When Ga2GeS (space group R-3m) (lattice parameters set to Sc2GeS values) is calculated with DFT (PBEsol) (remark: without LO-TO splitting), the ω_max(Γ) is 176 1/cm. We ran hybrid DFT (HSE06) on Ru2HfSb2 (space group I4/mmm) and found that its lowest zone-center optical phonon frequency (negative if imaginary) is 28.11 1/cm. When Bi4As2Se3 (space group P-3m1) (uniaxial strain ε = -1% along [1-100]) is calculated with SevenNet-l3i5+D3(BJ) (machine-learned potential), the V/N is 27.1 Å³/atom. When AlTaY (space group P4/nmm) is calculated with DFT (r2SCAN), the mean density of states in a window of roughly ±0.2 eV centred on EF is 0.598 states/eV per atom, the polarization-averaged intraband plasma energy is 3.391 eV, the ħω_p,ab is 4.031 eV, the Drude plasma energy ħω_p along the c axis is 1.411 eV, the ρ0λ averaged over transport directions is 20.67 10⁻¹⁶ Ω m² and the product of resistivity and electron mean free path in the ab plane is 15.26 10⁻¹⁶ Ω m². When Nb2CrMn3 (space group P4/mmm) is calculated with MACE-MPA-0 (machine-learned potential), the Γ-point frequency of the computational cell's topmost phonon branch is 278.9 1/cm. When Pt3ZnY2 (space group R-3m) is calculated with MS1, the ΔHf is -1.10 eV atom⁻¹. We ran optB88-vdW on Sc2PN (space group P4/mmm) and found that its lowest zone-center optical phonon frequency (negative if imaginary) is -169.3 1/cm. We ran DFT (r2SCAN) on Hg2CdSTe2 (space group C222) and found that its ΔHf is -0.22 eV atom⁻¹.